{"formula": "FeNi4", "sg": "I4/m, No. 87", "xc": "MS0", "remark": "doubtful: it includes the strain energy of another functional's geometry", "ΔEf [eV/atom]": -0.1}
{"formula": "HfTiCr4", "sg": "F-43m, No. 216", "case": "m/n superlattice, m = 1, n = 1", "xc": "HISS", "volume per atom [Å³/atom]": 14}
{"formula": "Sc4IrNi2Zn", "sg": "R-3m, No. 166", "xc": "DFT-PBEsol", "density of electronic states g(E) within roughly 0.4 eV on either side of the Fermi level [states/eV per atom]": 0.657}
{"formula": "LaYFe2C4", "sg": "P1, No. 1", "case": "m/n superlattice, m = 2, n = 2", "xc": "DFT-PBEsol", "remark": "doubtful", "average distance between La and its 14 nearest neighbours [Å]": 2.837}
{"formula": "Ta2CSeTe", "case": "freestanding sheet", "xc": "r²SCAN+rVV10", "remark": "doubtful: it includes the strain energy of another functional's geometry", "ΔEf [eV/atom]": -0.7}
{"formula": "CaTlSCl", "case": "freestanding sheet, double layer, interlayer rotation 180°, Tl at the S top site", "xc": "HSE12s", "remark": "doubtful", "IP [eV]": 7.6}
{"formula": "TaNbS4", "sg": "P-3m1", "case": "2 + 2 superlattice", "xc": "DFT-r2SCAN", "remark": "doubtful: it includes the strain energy of another functional's geometry", "ΔEf [eV/atom]": -1.2}
{"formula": "Nb10CuAg", "sg": "Cmmm, No. 65", "case": "m/n superlattice, m = 2, n = 2", "xc": "DFT-r2SCAN", "density of electronic states g(E) within roughly 0.4 eV on either side of the Fermi level [states/eV per atom]": 0.965}
{"formula": "cubic BAs", "sg": "F-43m, No. 216", "xc": "DFT (LDA)", "directional harmonic mean hole mass ⟨1/mh*⟩⁻¹ [m0]": 0.233, "optical transition energy (median) [eV]": 5.612}
{"formula": "NiPtAuZn", "sg": "P4/mmm", "case": "2 + 2 superlattice", "xc": "WC", "net spin moment [μ_B/atom]": 0.1}
{"formula": "AsTeS2", "sg": "P1, No. 1", "xc": "DFT (LDA)", "computed bandgap energy [eV]": 0.6}
{"formula": "Co10CuPd", "sg": "P-6m2", "case": "2 + 2 superlattice", "xc": "DFT-PBEsol", "volumetric mass density [g/cm³]": 9.684, "mean nearest-neighbor separation [Å]": 2.425, "lattice parameter a [Å]": 2.497, "cell length c [Å]": 48.23, "average distance between Cu and its 12 nearest neighbours [Å]": 2.510, "average distance between Pd and its 12 nearest neighbours [Å]": 2.566}
{"formula": "HgGeBi2", "sg": "I-42d, No. 122", "xc": "SevenNet-l3i5 (machine-learned potential)", "ΔEf [eV/atom]": 0.2}
{"formula": "FePdNi4", "sg": "P-3m1, No. 164", "case": "m/n superlattice, m = 2, n = 2", "xc": "DFT (LDA)", "remark": "doubtful: it includes the strain energy of another functional's geometry", "ΔEf [eV/atom]": 0.1}
{"formula": "AgAlS2", "sg": "P3m1, No. 156", "xc": "DFT-PBEsol", "remark": "doubtful", "CBM effective mass [m0]": 0.37}
{"formula": "MoTe2F", "sg": "R-3m, No. 166", "xc": "DFT-PBEsol", "remark": "doubtful: the cell's symmetry or starting geometry may have kept it from a lower structure", "ΔEf [eV/atom]": -0.4}
{"formula": "PtAuAl", "sg": "Cmmm, No. 65", "case": "m/n superlattice, m = 1, n = 1", "xc": "PET-OMat-S (machine-learned potential)", "shear modulus (VRH average) [GPa]": 28.85, "Young's modulus E in the Hill approximation [GPa]": 81.14, "Voigt-Reuss-Hill Poisson ratio ν_VRH": 0.406, "longitudinal sound velocity vl (polycrystalline) [km s⁻¹]": 3.539, "shear sound speed (polycrystalline) [km s⁻¹]": 1.406, "elastic-constant Debye temperature TD [K]": 188.6}
{"formula": "USbAsO6", "sg": "C2/m, No. 12", "case": "m/n superlattice, m = 2, n = 2", "xc": "HSE06+D3(BJ)", "computed bandgap energy [eV]": 2.5}
{"formula": "CrWB8", "sg": "Pmn21, No. 31", "case": "m/n superlattice, m = 2, n = 2", "xc": "PET-OMat-S (machine-learned potential)", "ΔEf [eV/atom]": -0.2}
{"formula": "Y2Co3Ru3Ni4", "sg": "P6/mmm, No. 191", "case": "m/n superlattice, m = 1, n = 1", "xc": "PET-OMat-S (machine-learned potential)", "elastic modulus C44 [GPa]": 66.01, "Voigt-Reuss-Hill Poisson ratio ν_VRH": 0.314, "longitudinal sound velocity vl (polycrystalline) [km s⁻¹]": 5.334, "shear sound speed (polycrystalline) [km s⁻¹]": 2.779, "elastic-constant Debye temperature TD [K]": 377.9}
{"formula": "Au4AgIn", "sg": "Cmmm", "xc": "WC", "remark": "doubtful: it includes the strain energy of another functional's geometry", "ΔEf [eV/atom]": -0.1}
{"formula": "Ti2CuAl2", "sg": "I4mm", "xc": "EAM (force field)", "remark": "doubtful: it relaxed to a cell whose proportions differ from the given one's by over 8%", "elastic modulus C44 [GPa]": 39.93, "highest Γ-point phonon frequency of the simulation cell [cm-1]": 278.2, "Voigt-Reuss-Hill Poisson ratio ν_VRH": 0.329, "longitudinal sound velocity vl (polycrystalline) [km s⁻¹]": 5.093, "shear sound speed (polycrystalline) [km s⁻¹]": 2.569, "elastic-constant Debye temperature TD [K]": 338.4}
{"formula": "Ti2SeS", "sg": "P-6m2, No. 187", "case": "m/n superlattice, m = 2, n = 2", "xc": "DFT-PBEsol", "density of electronic states g(E) within roughly 0.4 eV on either side of the Fermi level [states/eV per atom]": 0.345}
{"formula": "Pb2Si5Ge5", "sg": "Pm, No. 6", "case": "m/n superlattice, m = 1, n = 1", "xc": "PET-OMat-S (machine-learned potential)", "volume per atom [Å³/atom]": 25}